Calculated properties

KNa$_{2}$CuO$_{2}$ [I4/mmm] | AFQMC | cohesive energy 3.265 eV/atom
α-silver gallium oxide [R-3m] | AFQMC | cohesive energy 4.256 eV/atom
strontium oxide [P4/nmm] | AFQMC | cohesive energy 4.897 eV/atom; vs measured: SrO (Fm-3m): cohesive energy 5.2 eV per atom (atomization enthalpy at 298 K, from measured heats, thermochemical cycle)
Tl$_{2}$HSI [P4mm] | AFQMC | cohesive energy 2.736 eV/atom